Computed values

At the AM05 level, the zirconium titanium niobium germanide Zr4TiNb3Ge4 in I-42m shows a formation energy from the elements of -0.8 eV atom⁻¹. According to DFT (r2SCAN), SnGeS4 in Cmmm has a formation energy from the elements of -0.2 eV atom⁻¹. At the PET-OMAD-S (machine-learned potential) level, the titanium germanide Ti3Ge in Pm-3m shows a formation energy from the elements of -0.5 eV atom⁻¹. At the DFT (LDA) level, the Mg-Ta-Ir compound MgTaIr2 in Pmmm shows a formation energy from the elements of -0.5 eV atom⁻¹. At the DFT (r2SCAN) level, Rb2MnCl5Br in I4mm shows a formation energy from the elements of -1.7 eV atom⁻¹. At the PET-OMAD-S (machine-learned potential) level, the magnesium zinc sulfide Mg2Zn3S5 in I-4m2 shows a formation energy from the elements of -1.1 eV atom⁻¹. According to r²SCAN+SOC, Cs2Pb2I3Cl2Br in Amm2 has a formation energy from the elements of -1.5 eV atom⁻¹. At the SevenNet-l3i5 (machine-learned potential) level, the gadolinium scandium indium oxide Gd2ScInO in P4/mmm (remark: not the ground state) shows a formation energy from the elements of -1.5 eV atom⁻¹. According to DFT (r2SCAN), MgLa2Ga3 in P4/mmm has a formation energy from the elements of -0.5 eV atom⁻¹. According to hybrid DFT (HSE06), the lithium indium aluminum selenide Li2InAlSe4 in I-42m has a formation energy from the elements of -1.1 eV atom⁻¹. According to AM05, the Sc-Au-Zn compound Sc4AuZn3 in P4/mmm (remark: doubtful: it includes the strain energy of another functional's geometry) has a formation energy from the elements of -0.5 eV atom⁻¹. At the WC level, Ge2N2O in I4/mmm shows a formation energy from the elements of -0.4 eV atom⁻¹. At the r²SCAN+rVV10 level, WMoSSe3 in Pmn2_1 shows a formation energy from the elements of -0.8 eV atom⁻¹. According to r²SCAN+SOC, the titanium niobium molybdenum nitride TiNb2Mo2N5 in P3m1 has a formation energy from the elements of -1.0 eV atom⁻¹. At the MACE-MPA-0 (machine-learned potential) level, ScGa2AlN4 in P-4m2 shows a formation energy from the elements of -1.0 eV atom⁻¹. At the DFT (r2SCAN) level, the Ba-Au compound Ba2Au in P-3m1 shows a formation energy from the elements of -0.6 eV atom⁻¹. At the rev-vdW-DF2 level, CsHSe in I4mm shows a formation energy from the elements of -0.7 eV atom⁻¹. As measured, CsHSe (Pm-3m) has a formation enthalpy of -36.7 kcal/mol (298 K). According to OFR2, the barium platinum germanide BaPt3Ge2 in P6/mmm has a formation energy from the elements of -0.6 eV atom⁻¹. At the TPSS level, the rubidium gold carbide RbAuC2 in P4_2/mmc shows a formation energy from the elements of 0.1 eV atom⁻¹. At the DFT (LDA) level, dinickel silicide in Fm-3m shows a formation energy from the elements of -0.4 eV atom⁻¹. In experiments on Ni2Si (anti-PbCl2 type, low-temperature form, Pnma), the formation enthalpy is -132 kJ/mol (298 K). At the MACE-MPA-0 (machine-learned potential) level, Rb2SeCl4I2 in I4/m shows a formation energy from the elements of -1.1 eV atom⁻¹. According to SevenNet-l3i5 (machine-learned potential), the Nb-Pd-Ga compound NbPdGa in I4mm has a formation energy from the elements of -0.4 eV atom⁻¹. According to OFR2, Tl3TeCl in C2/m (remark: doubtful: it includes the strain energy of another functional's geometry) has a formation energy from the elements of -0.5 eV atom⁻¹. At the BEEF-vdW level, the La-Cu compound La2Cu in Pnnm shows a formation energy from the elements of 0.1 eV atom⁻¹.